First-principles data

Within PBEsol, cubic SnZr₃ (space group Fm3̄m) is found to have a lowest q = 0 optical phonon frequency ν_opt (minus sign if imaginary) of 127.4 cm⁻¹.
hexagonal SnCo₄P (space group P6̄m2) was studied in RPBE, where its average DOS within approximately ±0.2 eV of the Fermi level equals 1.041 states/eV per atom, its spin polarisation of the electronic states near the Fermi level equals -19.00 % and its maximum atom-resolved spin moment equals 0.727 Bohr magnetons.